Relaxed structures from a DFT study of the gas-phase abstraction RhF6 + GeH3 → RhF5 + GeH3F

They can include metastable forms and fragments. Learned potentials proposed many of the starting structures.

The products' complex (6 F, 1 Ge, 3 H and 1 Rh atoms, triplet), relaxed in ωB97X-D3(BJ):
11
pbc="F F F"
Rh 0.364 1.288 -0.28
F 0.348 3.035 0.177
F -1.236 1.344 -1.13
F 0.345 -0.72 -0.742
F -0.532 0.779 1.289
F 1.241 1.706 -1.847
F 1.937 0.937 0.544
Ge -0.512 -1.913 0.373
H -0.272 -3.18 -0.446
H -1.954 -1.434 0.391
H 0.272 -1.841 1.672
